DFT results

amorphous In-Zn oxide (In:Zn = 2:1), O atom (neighbours Zn at 2.17 Å (which has 5 O), In at 2.27 Å (5 O), In at 2.28 Å (5 O), In at 2.30 Å (5 O), In at 2.31 Å (6 O); 2.33 Å from the defect) at an O vacancy (charge 0; the missing O was bonded to 3 In; nearest metals In at 1.7 Å, In at 2.3 Å, In at 2.5 Å, In at 3.0 Å and In at 3.2 Å) by HSE06 on r2SCAN geometries (remark: such values missed their lab check; a learned potential made the glass; the structure isn't a minimum in HSE06) → ¹⁷O QCC (C_Q) 1.91 MHz, quadrupole asymmetry parameter η 0.87
amorphous indium gallium oxide with an atomic In:Ga ratio of 1:2, O atom (bonded to 1 In and 2 Ga; 3.08 Å from the defect) at interstitial H (charge -1; as H on metal; nearest metals Ga at 1.5 Å, Ga at 2.5 Å, Ga at 3.0 Å, Ga at 3.1 Å and Ga at 3.3 Å) by LAK on r2SCAN geometries (remark: such values missed their lab check; a learned potential made the glass; usually not the lowest form at this charge) → ¹⁷O QCC (C_Q) 5.26 MHz
amorphous gallium zinc oxide with an atomic Ga:Zn ratio of 1:5, O atom (bonded to 1 Ga and 2 Zn at 1.81 to 1.93 Å), melt-quench model no. 7, without defects by HSE06 on r2SCAN geometries (remark: such values missed their lab check; a learned potential made the glass) → ¹⁷O QCC (C_Q) 4.00 MHz
amorphous indium gallium zinc oxide with an atomic ratio of In:Ga:Zn = 1:3:6, O atom (bonded to 4 Zn at 1.91 to 1.98 Å), melt-quench model no. 8, without defects by DFT-r2SCAN (remark: such values missed their lab check; a learned potential made the glass) → ¹⁷O QCC (C_Q) 1.32 MHz, quadrupole asymmetry parameter η 0.37
am-Ga2O3, O atom (of a hydroxyl; neighbours Ga at 1.89 Å (which has 4 O), Ga at 2.00 Å (4 O); H at 1.035 Å; 1.03 Å from the defect) at an O vacancy holding two H (charge +2; as one H on metal and a hydroxyl; the missing O was bonded to 3 Ga; nearest metals Ga at 1.8 Å, Ga at 1.8 Å, Ga at 2.3 Å, Ga at 2.9 Å and Ga at 3.3 Å) by HSE06 on r2SCAN geometries (remark: such values missed their lab check; a learned potential made the glass) → ¹⁷O QCC (C_Q) 5.42 MHz, quadrupole asymmetry parameter η 0.43
amorphous indium gallium zinc oxide with an atomic ratio of In:Ga:Zn = 1:2:1, O atom (bonded to 2 In, 1 Ga and 1 Zn; to 2 In and 1 Ga without the defect; 3.93 Å from the defect) at an O vacancy with two H 2.2 and 4.7 Å away (charge +2; as one H on metal and a hydroxyl; the missing O was bonded to 2 In, 1 Ga and 1 Zn; the metals nearest to the vacant site are Zn at 2.0 Å, Ga at 2.1 Å, In at 2.5 Å, In at 2.9 Å and Ga at 3.2 Å) by HSE06 on r2SCAN geometries (remark: such values missed their lab check; a learned potential made the glass) → ¹⁷O QCC (C_Q) 4.03 MHz
a-InGaZnO4 model prepared by cooling at 3 K/ps, O atom (bonded to 1 In, 1 Ga and 1 Zn; 3.46 Å from the defect) at an O vacancy (charge 0; the missing O was bonded to 1 In, 1 Ga and 1 Zn; nearest metals Zn at 1.5 Å, In at 1.6 Å, Ga at 2.6 Å, Ga at 3.3 Å and In at 3.7 Å) by DFT-r2SCAN (remark: such values missed their lab check; a learned potential made the glass) → ¹⁷O QCC (C_Q) 5.73 MHz, quadrupole asymmetry parameter η 0.21
amorphous gallium zinc oxide with an atomic Ga:Zn ratio of 2:1, O atom (bonded to 2 Ga and 1 Zn; 2.81 Å from the defect) at an O vacancy with one H 3.0 Å away (charge -1; as H on metal; the missing O was bonded to 2 Ga and 2 Zn; the metals nearest to the vacant site are Ga at 1.1 Å, Ga at 1.7 Å, Zn at 2.5 Å, Ga at 3.2 Å and Zn at 3.4 Å) by HSE06 on r2SCAN geometries (remark: such values missed their lab check; a learned potential made the glass; metals trap two of the electrons; includes a lasting rearrangement of the glass) → ¹⁷O QCC (C_Q) 5.34 MHz
amorphous indium gallium oxide with an atomic In:Ga ratio of 1:5, O atom (bonded to 1 In and 2 Ga; 3.66 Å from the defect) at an O vacancy (charge +2; the missing O was bonded to 3 Ga; nearest metals Ga at 1.8 Å, Ga at 2.0 Å, Ga at 2.3 Å, Ga at 2.5 Å and Ga at 3.2 Å) by HSE06 on r2SCAN geometries (remark: such values missed their lab check; a learned potential made the glass; includes a lasting rearrangement of the glass) → ¹⁷O QCC (C_Q) 5.62 MHz
amorphous indium gallium zinc oxide with an atomic ratio of In:Ga:Zn = 3:2:1, O atom (bonded to 3 In; 3.19 Å from the defect) at interstitial H (charge -1; as H on metal; nearest metals Zn at 1.7 Å, In at 2.0 Å, Ga at 3.0 Å, In at 3.3 Å and Zn at 3.4 Å) by DFT-r2SCAN (remark: such values missed their lab check; a learned potential made the glass; usually not the lowest form at this charge; includes a lasting rearrangement of the glass) → ¹⁷O QCC (C_Q) 5.76 MHz, quadrupole asymmetry parameter η 0.82
amorphous indium gallium oxide with an atomic In:Ga ratio of 1:1, O atom (bonded to 3 In at 2.04 to 2.11 Å), melt-quench model no. 5, without defects by HSE06 on r2SCAN geometries (remark: such values missed their lab check; a learned potential made the glass) → ¹⁷O QCC (C_Q) 4.31 MHz
amorphous gallium zinc oxide with an atomic Ga:Zn ratio of 5:1, O atom (bonded to 3 Ga at 1.87 to 1.98 Å), melt-quench model no. 6, without defects by HSE06 on r2SCAN geometries (remark: such values missed their lab check; a learned potential made the glass) → ¹⁷O QCC (C_Q) 4.59 MHz
amorphous indium zinc oxide with an atomic In:Zn ratio of 5:1, O atom (bonded to 3 In and 1 Zn at 1.94 to 2.42 Å), melt-quench model no. 3, without defects by DFT-r2SCAN (remark: such values missed their lab check; a learned potential made the glass) → ¹⁷O QCC (C_Q) -1.56 MHz, quadrupole asymmetry parameter η 0.45
amorphous indium zinc oxide with an atomic In:Zn ratio of 1:5, O atom (bonded to 1 In and 3 Zn; 3.65 Å from the defect) at interstitial H (charge -1; as H on metal; nearest metals Zn at 1.7 Å, Zn at 1.7 Å, Zn at 2.9 Å, Zn at 3.1 Å and Zn at 3.2 Å) by DFT-r2SCAN (remark: such values missed their lab check; a learned potential made the glass; usually not the lowest form at this charge) → ¹⁷O QCC (C_Q) -2.67 MHz, quadrupole asymmetry parameter η 0.07
amorphous indium gallium zinc oxide with an atomic ratio of In:Ga:Zn = 1:4:1, O atom (bonded to 1 In, 1 Ga and 1 Zn; 3.58 Å from the defect) (the lower in coupling of 2 such) at an O vacancy (charge +2; the missing O was bonded to 2 Ga and 1 Zn; nearest metals Zn at 2.0 Å, Ga at 2.3 Å, Ga at 2.6 Å, In at 3.0 Å and Ga at 3.7 Å) by LAK on r2SCAN geometries (remark: such values missed their lab check; a learned potential made the glass; includes a lasting rearrangement of the glass) → ¹⁷O QCC (C_Q) 4.36 MHz
amorphous In-Ga-Zn oxide (In:Ga:Zn = 1:3:2), O atom (bonded to 2 Ga and 1 Zn; 2.48 Å from the defect) at an O vacancy holding one H (charge -1; as H on metal; the missing O was bonded to 2 Ga and 1 Zn; nearest metals Ga at 1.5 Å, Ga at 1.7 Å, Zn at 2.3 Å, Ga at 3.2 Å and Ga at 3.3 Å) by HSE06 on r2SCAN geometries (remark: such values missed their lab check; a learned potential made the glass; metals trap two of the electrons, and in HSE06 such forms are almost never as stable as charge +1) → ¹⁷O QCC (C_Q) 5.19 MHz
amorphous indium zinc oxide with an atomic In:Zn ratio of 1:2, O atom (neighbours Zn at 1.86 Å (which has 4 O), Zn at 1.98 Å (3 O), In at 2.07 Å (5 O); 2.67 Å from the defect) at interstitial H (charge -1; as H on metal; nearest metals Zn at 1.6 Å, In at 2.2 Å, Zn at 2.4 Å, Zn at 3.1 Å and In at 3.3 Å) by LAK on r2SCAN geometries (remark: such values missed their lab check; a learned potential made the glass; usually not the lowest form at this charge) → ¹⁷O QCC (C_Q) 3.42 MHz, quadrupole asymmetry parameter η 0.34
amorphous gallium zinc oxide with an atomic Ga:Zn ratio of 1:1, O atom (bonded to 1 Ga and 3 Zn at 1.85 to 2.28 Å), melt-quench model no. 4, without defects by DFT-r2SCAN (remark: such values missed their lab check; a learned potential made the glass) → ¹⁷O QCC (C_Q) 4.40 MHz, quadrupole asymmetry parameter η 0.50
amorphous indium gallium zinc oxide with an atomic ratio of In:Ga:Zn = 3:1:2, O atom (bonded to 3 In and 1 Zn; 3.16 Å from the defect) at an O vacancy holding two H (charge 0; as two H on metals; the missing O was bonded to 4 In; nearest metals In at 2.1 Å, In at 2.2 Å, In at 2.5 Å, In at 2.5 Å and Ga at 3.6 Å) by DFT-r2SCAN (remark: such values missed their lab check; a learned potential made the glass) → ¹⁷O QCC (C_Q) -2.31 MHz, quadrupole asymmetry parameter η 0.77
amorphous indium zinc oxide with an atomic In:Zn ratio of 1:1, O atom (bonded to 2 In and 2 Zn; 3.72 Å from the defect) at an O vacancy with one H 2.0 Å away (charge -1; as H on metal; the missing O was bonded to 3 In and 1 Zn; the metals nearest to the vacant site are Zn at 1.5 Å, In at 2.0 Å, In at 2.3 Å, In at 2.8 Å and In at 3.0 Å) by LAK on r2SCAN geometries (remark: such values missed their lab check; a learned potential made the glass; it may ionize in a larger cell; metals trap two of the electrons, and in HSE06 such forms are almost never as stable as charge +1; the sign means little, as η is near 1) → ¹⁷O QCC (C_Q) -1.46 MHz
amorphous In-Ga-Zn oxide (In:Ga:Zn = 1:1:4), O atom (bonded to 1 Ga and 3 Zn; 3.86 Å from the defect) at an O vacancy holding two H (charge +2; as one H on metal and a hydroxyl; the missing O was bonded to 1 In, 1 Ga and 2 Zn; nearest metals Ga at 1.9 Å, Zn at 2.0 Å, In at 2.6 Å, Ga at 3.3 Å and Zn at 3.5 Å) by HSE06 on r2SCAN geometries (remark: such values missed their lab check; a learned potential made the glass; the structure isn't a minimum in HSE06; the sign means little, as η is near 1) → ¹⁷O QCC (C_Q) 1.49 MHz
amorphous indium gallium oxide with an atomic In:Ga ratio of 2:1, O atom (bonded to 2 In and 1 Ga; to 2 In and 2 Ga without the defect; 3.29 Å from the defect) at interstitial H (charge -1; as a hydroxyl; nearest metals Ga at 2.4 Å, In at 2.7 Å, In at 2.8 Å, Ga at 2.8 Å and In at 3.0 Å) by HSE06 on r2SCAN geometries (remark: such values missed their lab check; a learned potential made the glass; it may ionize in a larger cell; metals trap two of the electrons, and in HSE06 such forms are almost never as stable as charge +1) → ¹⁷O QCC (C_Q) 6.46 MHz
amorphous indium gallium zinc oxide with an atomic ratio of In:Ga:Zn = 4:1:1, O atom (bonded to 3 In and 1 Zn; 3.05 Å from the defect) at an O vacancy (charge +2; the missing O was bonded to 2 In and 1 Ga; nearest metals Ga at 2.2 Å, In at 2.3 Å, In at 2.4 Å, Zn at 3.0 Å and In at 3.0 Å) by LAK on r2SCAN geometries (remark: such values missed their lab check; a learned potential made the glass; includes a lasting rearrangement of the glass) → ¹⁷O QCC (C_Q) 4.25 MHz
amorphous indium gallium zinc oxide with an atomic ratio of In:Ga:Zn = 5:1:3, O atom (bonded to 3 In and 1 Zn at 2.00 to 2.25 Å), melt-quench model no. 5, without defects by DFT-r2SCAN (remark: such values missed their lab check; a learned potential made the glass) → ¹⁷O QCC (C_Q) 4.81 MHz, quadrupole asymmetry parameter η 0.50
amorphous indium gallium zinc oxide with an atomic ratio of In:Ga:Zn = 3:1:1, O atom (bonded to 4 In at 2.13 to 2.31 Å), melt-quench model no. 8, without defects by HSE06 on r2SCAN geometries (remark: such values missed their lab check; a learned potential made the glass) → ¹⁷O QCC (C_Q) -3.17 MHz
amorphous gallium zinc oxide with an atomic Ga:Zn ratio of 1:2, O atom (bonded to 1 Ga and 3 Zn; 3.75 Å from the defect) at interstitial H (charge -1; as a hydroxyl; nearest metals Zn at 2.4 Å, Zn at 2.4 Å, Zn at 2.7 Å, Zn at 2.9 Å and Ga at 3.3 Å) by DFT-r2SCAN (remark: such values missed their lab check; a learned potential made the glass; metals trap two of the electrons, and in HSE06 such forms are almost never as stable as charge +1; includes a lasting rearrangement of the glass; the sign means little, as η is near 1) → ¹⁷O QCC (C_Q) -2.62 MHz, quadrupole asymmetry parameter η 0.96
amorphous indium gallium zinc oxide with an atomic ratio of In:Ga:Zn = 2:3:1, O atom (bonded to 2 Ga and 1 Zn; 3.33 Å from the defect) at interstitial H (charge +1; as a hydroxyl; nearest metals Ga at 2.5 Å, Ga at 2.6 Å, Ga at 2.6 Å, Zn at 2.7 Å and In at 2.8 Å) by LAK on r2SCAN geometries (remark: such values missed their lab check; a learned potential made the glass) → ¹⁷O QCC (C_Q) 5.85 MHz
am-In2O3, O atom (neighbours In at 2.15 Å (which has 5 O), In at 2.16 Å (5 O), In at 2.27 Å (4 O), In at 2.33 Å (6 O); 2.94 Å from the defect) at an O vacancy (charge 0; the missing O was bonded to 3 In; nearest metals In at 1.9 Å, In at 2.0 Å, In at 2.3 Å, In at 2.5 Å and In at 3.4 Å) by LAK on r2SCAN geometries (remark: such values missed their lab check; a learned potential made the glass; it may ionize in a larger cell; includes a lasting rearrangement of the glass) → ¹⁷O QCC (C_Q) -1.75 MHz, quadrupole asymmetry parameter η 0.25
amorphous In-Ga-Zn oxide (In:Ga:Zn = 4:2:3), O atom (bonded to 3 In; 3.67 Å from the defect) at an O vacancy holding one H (charge -1; as H on metal; the missing O was bonded to 3 In and 1 Zn; nearest metals In at 2.0 Å, In at 2.0 Å, Zn at 2.3 Å, In at 2.7 Å and Zn at 3.2 Å) by LAK on r2SCAN geometries (remark: such values missed their lab check; a learned potential made the glass; it may ionize in a larger cell; metals trap two of the electrons, and in HSE06 such forms are almost never as stable as charge +1) → ¹⁷O QCC (C_Q) 3.76 MHz
amorphous indium gallium oxide with an atomic In:Ga ratio of 3:1, O atom (bonded to 3 In and 1 Ga; to 2 In and 2 Ga without the defect; 3.57 Å from the defect) at an O vacancy (charge 0; the missing O was bonded to 2 In and 2 Ga; nearest metals Ga at 1.7 Å, In at 2.3 Å, Ga at 2.4 Å, In at 2.5 Å and Ga at 3.5 Å) by HSE06 on r2SCAN geometries (remark: such values missed their lab check; a learned potential made the glass; the structure isn't a minimum in HSE06; it may ionize in a larger cell) → ¹⁷O QCC (C_Q) -3.29 MHz
amorphous indium gallium zinc oxide with an atomic ratio of In:Ga:Zn = 2:1:1, O atom (bonded to 3 In; 3.58 Å from the defect) at an O vacancy with one H 2.9 Å away (charge -1; as H on metal; the missing O was bonded to 2 In, 1 Ga and 1 Zn; the metals nearest to the vacant site are Ga at 1.6 Å, In at 1.9 Å, Zn at 2.3 Å, In at 2.3 Å and Zn at 3.0 Å) by HSE06 on r2SCAN geometries (remark: such values missed their lab check; a learned potential made the glass; it may ionize in a larger cell; metals trap two of the electrons, and in HSE06 such forms are almost never as stable as charge +1) → ¹⁷O QCC (C_Q) 4.35 MHz
amorphous indium gallium zinc oxide with an atomic ratio of In:Ga:Zn = 2:1:2, O atom (bonded to 3 In and 1 Zn; 3.29 Å from the defect) at interstitial H (charge -1; as a hydroxyl; nearest metals Zn at 2.4 Å, In at 2.5 Å, Zn at 2.7 Å, In at 2.9 Å and In at 3.0 Å) by DFT-r2SCAN (remark: such values missed their lab check; a learned potential made the glass; it may ionize in a larger cell; metals trap two of the electrons, and in HSE06 such forms are almost never as stable as charge +1) → ¹⁷O QCC (C_Q) 2.25 MHz, quadrupole asymmetry parameter η 0.65